Computed values

When P on O's site in monoclinic HfO2 (P21/c) (on the O site with 3 Hf neighbours at a mean 2.08 Å, net spin 1 μB at charge +6 and 0 μB at charge +5, in a metastable form at charge +5) is calculated with DD-r2SCAN (remark: it has rearranged away from the named sites; one charge is never the lowest (negative U); an unsure charge correction; such values missed their lab check), the Franck–Condon relaxation energy in charge state +6 after a vertical transition from charge state +5 is 2.24 eV and the Franck–Condon relaxation energy in charge state +5 after a vertical transition from charge state +6 is 2.30 eV.